Calculated properties

Calculations on Cu-for-Ni substitution at the Σ5 (210)[001] symmetric tilt grain boundary in NiAl of CsCl type (one solute atom per 0.73 nm²) with PBEsol (remark: not checked against measurements) yield a segregation energy at the most stable site, relative to a substitutional site in bulk NiAl (negative = favorable segregation) of -0.29 eV.